Simulation summary

Within r2SCAN, Sr2LuTaO6 (I4/m) is found to have a calculated band gap of 4.23 eV.